Q: What does r2SCAN give for a Zn atom (bonded to 5 O; to 4 O without the defect; 2.77 Å from the defect) at interstitial H (charge -1; as a hydroxyl; nearest metals In at 2.5 Å, In at 2.5 Å, In at 2.7 Å, Zn at 2.8 Å and Zn at 2.8 Å) in amorphous InGaZnO4 generated with a cooling rate of 3 K/ps (remark: not checked against measurements; a learned potential made the glass; it may ionize in a larger cell; metals trap two of the electrons, and in HSE06 such forms are almost never as stable as charge +1; includes a lasting rearrangement of the glass; without the cell's charged background, about 0.2 eV higher per unit of positive charge; with the core hole its sign may differ)?
A: The initial-state Zn 1s core-level binding energy shift relative to the Zn average in the defect-free film is 0.26 eV and the defect-induced initial-state shift in the Zn 1s binding energy of the same atom is 0.38 eV.